Calculated properties

compound	space group	case	method	result
ordered Ge₀.₂Si₀.₈C	R3m	-	DFT (LDA)	average volume per atom 10.5 Å³ per atom
ZrSi4C5	R3m	-	PET-OMat-S (machine-learned potential)	frequency of the lowest Γ-point optical mode (negative values denote imaginary frequencies) -33.14 cm⁻¹
L12 Pd3Sn	Pm-3m	+1% uniaxial strain along [111]	rev-vdW-DF2	elastic strain energy 0.972 meV/atom; uniaxial tensile stress (negative in compression) 1.944 GPa
In2SeS	P-6m2	-	DFT (LDA)	C13 18.30 GPa; C33 49.01 GPa; C44 11.92 GPa; VRH Poisson's ratio 0.284